{"compound": "a-InGaZnO4 terminated by OH at an areal density of 6.9 nm⁻²", "system": "band of the antisymmetric deformation of CH3 bonded to C (4 modes per cell) at the reacting site before the step O-AlMe(OiPr)* + H2O → O-Al(OH)(OiPr)* + CH4 (earlier: AlMe2(OiPr) monomer binds at O-H and loses Me as CH4), A_cell = 1.2 nm²", "method": "rev-vdW-DF2", "remark": "such values missed their lab check in r2SCAN+rVV10; one small patch, and a learned potential made the glass", "mean harmonic wavenumber weighted by IR intensity [cm⁻¹]": 1442}
{"compound": "wurtzite AlN", "system": "sulfur dopant on a nitrogen site next to a hafnium dopant on an aluminum site (S_N–Hf_Al), charge 0, spin 1, about C3v symmetry, nucleus: Al with 4 N at 1.86 to 1.96 Å, 2.78 Å from the atom with the most spin, mean of 3 alike", "method": "DD-PBE0 on HSE06 geometries", "remark": "the isotropic part lacks core polarization", "isotropic component of the aluminum-27 hyperfine interaction [MHz]": 4.85, "axial part b of the aluminum-27 hyperfine interaction (A∥ = A_iso + 2b) [MHz]": 0.44}
{"compound": "fourth intermediate in the aqueous cleavage of the Ge-O bond of Ge(OH)F2-OSiH3 (a cluster model of SiGe's oxide) by F⁻", "system": "3 further explicit waters, etchant at 1 mol/L, associative path; at this point: adduct", "method": "ωB97M-V/SMD//B3LYP-D4", "Wiberg bond order between the central Ge and the leaving O": 0.33, "intrinsic atomic orbital partial charge on the central germanium atom [e]": 1.79, "IAO atomic charge on the departing O atom [e]": -0.84}
{"compound": "amorphous In-Ga-Zn-O (In:Ga:Zn = 1:4:1)", "system": "Ga atom (bonded to 4 O; 3.96 Å from the defect) at an O vacancy (charge 0; the missing O was bonded to 3 Ga; nearest metals Ga at 1.5 Å, Ga at 1.6 Å, Ga at 2.6 Å, Ga at 3.5 Å and Zn at 3.5 Å)", "method": "r²SCAN", "remark": "such values missed their lab check; a learned potential made the glass; the sign means little, as η is near 1", "⁷¹Ga quadrupole coupling constant (C_Q) [MHz]": -6.7, "EFG tensor asymmetry": 0.94}
{"compound": "Ag-decorated Σ9 (221)[1-10] symmetric tilt grain boundary in fcc Rh", "system": "on Rh sites, solute coverage 1.15 atoms/nm²", "method": "r²SCAN", "shortest silver-rhodium distance [angstrom]": 2.69, "q_Bader(Ag solute) [e]": 0.05, "GB expansion along the plane normal, referenced to the clean GB [angstrom]": 0.03}
{"compound": "hydroxylated (-111) facet of m-HfO2 bearing 2.3 terminal and 2.3 bridging OH groups plus 2.3 adsorbed H2O per nm²", "system": "Mg atom (in C5H5Mg; bonded to 5 C, and to 3 O of the surface) of the adsorbed product of the step O-H* + MgCp2 → O-Mg(C5H5)* + CpH, adsorbed at a surface density of 0.76 × 10¹⁴ per cm²", "method": "r2SCAN+rVV10", "remark": "the product may have lower forms", "min. Mg-C bond distance [angstrom]": 2.40, "longest Mg–C bond [angstrom]": 2.48, "shortest Mg–O bond length to the surface [angstrom]": 1.94, "longest Mg–O bond length to the surface [angstrom]": 2.17, "height above the topmost non-hydrogen atom of the adsorbate-free surface [angstrom]": 0.4}
{"compound": "thermal atomic layer deposition of ZrSi2 on Si-terminated ZrSi2(021) (cell setting c < a < b) using Zr(N(CH3)2)4 followed by SiH3N(CH3)2", "system": "doses: 10 Pa for 2 s then 100 Pa for 10 s, with 5 s purges", "method": "a mean-field microkinetic model on optB88-vdW//rev-vdW-DF2 (worse than guessing on published processes)", "remark": "this model missed its lab check; growth from the precursor alone may be false; the model has no sink for the precursor's carbon, so any that stays limits growth; self-limited growth, with solid C favoured; the precursor alone deposits more if its residues can form a compound; not yet steady; growth that counts as self-limited may still rise with the dose", "net growth per cycle of silicon at a deposition temperature of 400 °C [atoms/nm²]": 3.4, "net growth per cycle of zirconium at a deposition temperature of 400 °C [atoms/nm²]": 1.7}
{"compound": "bixbyite In2O3", "space_group": "Ia-3", "system": "interstitial F, net spin 2 μB at charge +1 and 1 μB at charge 0", "method": "HSE", "remark": "the same atoms are lower as another defect; such values missed their lab check", "1D effective phonon energy ħΩ, charge +1, +1/0 CCD [meV]": 22, "E(q = 0, Req of q = +1) − E(q = 0, Req of q = 0) [eV]": 0.99, "S (q = 0, from the q = +1 geometry)": 31, "1D effective phonon energy ħΩ, charge 0, +1/0 CCD [meV]": 27, "PL FWHM (0 K, electron capture, initial charge +1) [eV]": 0.47}
{"compound": "gaseous GaH3(PMe3)", "system": "name: trihydrido(trimethylphosphine)gallium", "method": "G0W0@ωB97X-D3(BJ)//ωB97X-D3(BJ)", "remark": "not checked against measurements", "ionisation energy of occupied level 2, counted from the highest, degenerate levels grouped [eV]": 9.8, "ionisation energy of occupied level 3, counted from the highest, degenerate levels grouped [eV]": 12.8, "ionisation energy of occupied level 4, counted from the highest, degenerate levels grouped [eV]": 14.3, "ionisation energy of occupied level 5, counted from the highest, degenerate levels grouped [eV]": 14.5, "ionisation energy of occupied level 6, counted from the highest, degenerate levels grouped [eV]": 15.0, "ionisation energy of occupied level 7, counted from the highest, degenerate levels grouped [eV]": 15.7}
{"compound": "ZnEt2 adsorbed on bare zinc-blende ZnS(110)", "system": "associative (non-dissociative) adsorption at 0.82 nm⁻²", "method": "r2SCAN+rVV10", "remark": "this method missed its lab check", "adsorption energy (negative if bound) [eV]": -1.09}
{"compound": "1T-HfS2", "space_group": "P-3m1, trigonal", "system": "tellurium dopant on a sulfur site (Te_S), dopant-favourable growth limit, (Δμ_Te, Δμ_S) = (-0.03, -1.27) eV with respect to the elements", "method": "r2SCAN+rVV10 with HSE06 band edges", "remark": "not checked against measurements", "defect formation energy of the +1 charge state for EF at the valence band edge [eV]": 0.07, "defect formation energy of the 0 charge state for EF at the valence band edge [eV]": 0.20, "midgap formation energy [eV]": 0.20}
{"compound": "Si(100)-p(2×2) (clean, buckled dimers)", "system": "band of the C-C stretch of CH bonded to two C and Hf (mixed with the rock of CH3 bonded to N; the lower in wavenumber of 2 such; one mode per cell) at the reacting site after the step HfCp(NMe2)3 → Hf(C5H5)(NMe2)2* + NMe2*, A_cell = 1.2 nm²", "method": "r2SCAN+rVV10", "remark": "the product may have lower forms", "harmonic frequency [cm⁻¹]": 1143, "harmonic wavenumber after deuteration (H → D) [cm⁻¹]": 1083}
{"compound": "interstitial H near the interface of Al2SiO5 on GaN(0001)", "system": "0.3 Å into the GaN from interface 2, the N face, (000-1), of GaN against Al2SiO5, bonded to 1 N at charge +1, bonded to 1 Si at charge -1", "method": "HSE", "remark": "one site in one model; the H stays a proton, with its electrons on the stack's own atoms; this method missed its lab check", "effective Hubbard correlation energy U of the defect at charge 0 [eV]": -1.38}
{"compound": "gas-phase abstraction Ru(C2H5)Cp(CO)2 + Cl → Ru(CH3CH)Cp(CO)2 + HCl", "method": "r2SCAN-D4 on a saddle from the learned potential OrbMol-v2", "remark": "not checked against measurements; DFT didn't confirm this saddle", "relative electronic energy of the doublet TS (separated reactants = 0) [kJ mol⁻¹]": -84.4}
{"compound": "intermediate of the gas-phase ligand exchange Hf(N(CH3)2)3Cp + AlH3 → HfH(N(CH3)2)2Cp + AlH2(N(CH3)2)", "system": "in the singlet state, with the new bonds and those yet to be cleaved", "method": "PBE0-D3(BJ)//ωB97X-D3(BJ)", "remark": "not checked against measurements", "ΔH_298 with respect to the isolated reactants [kJ mol⁻¹]": -164.3}
{"compound": "alpha-cristobalite SiO2 (101) surface carrying 4.9 × 10¹⁴ single silanols/cm²", "system": "band of the O-H stretch of hydrogen-bonded OH bonded to Hf and Si (one mode per cell) at the reacting site before the step O-HfCl3* + H2Se → O-HfCl2(SeH)* + HCl (earlier: HfCl4 binds at O-H and loses Cl as HCl), A_cell = 1.6 nm²", "method": "GGA-PBEsol", "avg. bond length (stretching bonds) [angstrom]": 0.998}
{"compound": "WC", "space_group": "P-6m2, hexagonal", "system": "unsupported (0001) film with a thickness of 1.28 nm, made, 9 atomic planes, W termination on each side, ordered O adsorption on the top surface at 6.8 atoms nm⁻²", "method": "r²SCAN", "perpendicular offset Δz of O above the highest-lying atom of the film [angstrom]": 1.20, "closest contact distance from adsorbed oxygen to any tungsten atom [angstrom]": 2.04}
{"compound": "ordered AlSb0.125As0.875", "space_group": "F-43m, cubic", "system": "iodine dopant on an antimony site (I_Sb), ordered alloy", "method": "r2SCAN with HSE06 band edges", "zero-phonon line energy E_ZPL for capture of a hole by the defect with charge 0 [eV]": 1.29, "lattice reorganization energy λ (h⁺ capture, initial q = 0) [eV]": 0.25, "avg. phonon energy (h⁺ capture at q = 0) [meV]": 36, "classical activation energy for non-radiative capture of a hole by the defect with charge 0 [eV]": 1.09, "full width at half maximum of the emission band at room temperature for hole capture at charge 0 [eV]": 0.29}
{"compound": "gas-phase reaction TiBr4 + CH3SH → Ti(CH3S)Br3 + HBr", "method": "transition-state theory with Eckart tunneling on ωB97M-V//ωB97X-D3(BJ)", "remark": "this method missed its lab check on rates", "log₁₀ of the second-order rate constant (cm³ molecule⁻¹ s⁻¹) in the infinite-pressure limit at 100 °C": -25.3, "log₁₀ of the second-order rate constant (cm³ molecule⁻¹ s⁻¹) in the infinite-pressure limit at 200 °C": -22.8, "log₁₀ of the second-order rate constant (cm³ molecule⁻¹ s⁻¹) in the infinite-pressure limit at 300 °C": -21.2, "log₁₀ of the second-order rate constant (cm³ molecule⁻¹ s⁻¹) in the infinite-pressure limit at 400 °C": -20.0}
{"compound": "S_Al substitutional defect at the Σ3 (112)/[1-10] symmetric tilt GB in L1₂ Al3Sc", "system": "number of solute atoms per unit GB area = 0.61 nm⁻²", "method": "RPBE", "remark": "not checked against measurements", "most-stable-site segregation energy, bulk Al3Sc same-site reference, negative when bound [eV]": -1.26}
{"compound": "Ti2AlN", "space_group": "P63/mmc, hexagonal", "system": "MAX phase, tensile loading along [10-10] under uniaxial-stress conditions", "method": "r²SCAN", "remark": "not checked against measurements", "engineering strain at the peak of the tensile stress–strain curve [%]": 22.5}
{"compound": "SiOCN (amorphous, 11 at% H, model formula Si40O40N18C10H14)", "system": "reaction Si-C + CH3OH → Si-OCH3 + H-C of one molecule with one Si-C bond, scission of a representative 1.84 Å bond, with 1 O and 3 C around the attacked silicon and 2 H and 2 Si around the leaving carbon, whose other bonds lie 105°, 109° and 114° from it", "method": "PBE0-D3(BJ) on r2SCAN+rVV10 geometries", "remark": "the glass is a bond-switching model", "calculated Eg(Γ) before the molecule arrives [eV]": 6.46, "calculated Γ-point electronic gap of the cell in the initial state (molecule in place, not yet reacted) [eV]": 6.43, "calculated E_LUMO − E_HOMO at Γ for the TS cell [eV]": 6.25, "calculated HOMO–LUMO gap of the product cell at Γ [eV]": 6.44}
{"compound": "TiAlN2", "space_group": "I41/amd, tetragonal", "system": "sulfur trapped by the aluminum vacancy, S-N coordination number 2, one Ti leaves its site to form the antisite Ti_Al", "method": "r²SCAN", "S Bader charge [e]": -0.14, "sulfur atomic volume V from Bader partitioning [Å3]": 13.5}
{"compound": "the reaction CH3CH2I* → CH3CHI* + H* on Ru(0001) precovered with 4.9 I per nm²", "system": "1.02 nm² cell", "method": "r2SCAN+rVV10//rev-vdW-DF2", "remark": "the same calculation in rev-vdW-DF2 missed its lab check on clean surfaces' barriers; any barrier to entering the layer is left out", "saddle-point energy with respect to the gaseous reactant [eV]": 0.14}
{"compound": "ordered Mg0.125Zn0.875Se", "space_group": "F-43m, cubic", "system": "gold interstitial (Au_i), ordered alloy", "method": "HSE", "remark": "a lower state may be missing; this method missed its lab check", "highest stable charge state [e]": 1, "q_min (lowest stable charge state) [e]": 0.00}
{"compound": "SiC", "space_group": "P63mc, hexagonal", "system": "N interstitial at the Si-core 30° basal Shockley partial dislocation, 4H polytype, Burgers vector 1/3⟨1-100⟩, line along ⟨11-20⟩, glide plane (0001), core structure: glide set, with its core atoms paired along the line, one defect per 12.3 Å of line", "method": "r²SCAN", "remark": "this method missed its lab check in Si", "Eb to the dislocation (Eb > 0 attractive), EF − E_VBM = 0.44 eV [eV]": 2.80, "Eb to the dislocation (Eb > 0 attractive), EF − E_VBM = 2.44 eV [eV]": 2.00}
{"compound": "surface reaction SiHCl3(ads) → SiHCl2(ads) + Cl(ads) on Co/Si-terminated CoSi(100) with 13.7 Si adatoms per nm²", "system": "lateral cell area: 1.17 nm²", "method": "rev-vdW-DF2", "remark": "this method missed its lab check on clean surfaces' barriers; the saddle is mainly another motion than the bond's breaking", "activation energy from the adsorbed reactant [eV]": 0.59, "reverse activation energy relative to the separately adsorbed products [eV]": 1.66, "saddle-point energy with respect to the gaseous reactant [eV]": 0.14}
{"compound": "Si30C10O55H30 model of organosilicate glass (SiCOH) with a methyl-to-silicon ratio of 1:3", "system": "reaction Si-O + H2S → Si-SH + H-O of one molecule with one Si-O bond, one bond chosen as representative, 1.62 Å long, coordination 4 O at the attacked Si and 2 Si at the leaving O, angle at that O 137°", "method": "r2SCAN+rVV10", "remark": "this method missed its lab check on reaction energies; the glass is a bond-switching model; the attacked bond doesn't fully break", "net reaction energy E_rxn (reference: molecule in vacuum and empty glass matrix, negative values favorable) [eV]": 1.49}
{"compound": "gaseous V(OiPr)2", "system": "name: diisopropoxovanadium", "method": "binary-encounter-Bethe (BEB) theory on G0W0 levels//ωB97X-D3(BJ)", "remark": "not checked against measurements", "σ_max (total electron-impact ionization) [Å²]": 25.8, "peak position of the electron-impact ionization cross section [eV]": 78}
{"compound": "unmodified molybdenum (110)", "system": "ordered monolayer of the phosphonic acid C11H26NO3P (R-PO(OH)2 → RPO3H* + ½ H2, R = 11-aminoundecyl), packing density 4.77 molecules/nm², 1 per supercell", "method": "optB88-vdW on rev-vdW-DF2 geometries", "remark": "this kind of calculation missed its lab check; such changes were mostly too negative; noisy by about 0.05 eV; its size may be too small, as electrons can leak through the layer", "work function shift ΔΦ on coating [eV]": -3.28}
{"compound": "Si-O bond breaking by HF(aq) in SiO2 modeled as a Si(OH)3-OSi(OH)3 cluster", "system": "1 M etchant, no further explicit water, associative path", "method": "r2SCAN-D4/SMD//B3LYP-D4", "remark": "this method missed its lab check", "ΔG of the reactant complex vs. separated reactants (25 °C) [kJ mol⁻¹]": -2.6, "Gibbs free energy difference ΔG at 25 °C of transition state 1 (Si-F formation accompanied by H transfer) with respect to the sum of the isolated reactants [kJ mol⁻¹]": 84.7, "G(adduct intermediate) − G(separated reactants) at 25 °C [kJ mol⁻¹]": 0.0, "G_rel of transition state 2 (H transfer and Si–O bond rupture, 25 °C, zero at the isolated reactants) [kJ mol⁻¹]": 85.1, "relative Gibbs energy of the post-reaction complex (25 °C, separated reactants as zero) [kJ mol⁻¹]": -14.3}
{"compound": "non-crystalline Si2N2O with 1.7 NH2, 3.4 OH and 3.4 NH terminations per nm²", "system": "O atom (bonded to N of the surface; accepting an H bond from O) of reacted O3 (split into O2 (on Si) and H2NO (with NH2 from the slab, with no bond to the surface)), adsorbed at a surface density of 0.85 × 10¹⁴ per cm²", "method": "HSE06 ΔSCF on r2SCAN+rVV10 geometries", "remark": "its lab check passed, but had no case like this; one small patch, and a learned potential made the glass; the surface is metastable, as it has a lower form; other products may be lower; less sure, as electrons probably drifted into a level that the hole pulls down", "O 1s BE (vs. E_vac of the adsorbate-free surface, one-point calibration to experiment) [eV]": 538.64, "O 1s core-level shift with respect to the substrate line [eV]": 2.32}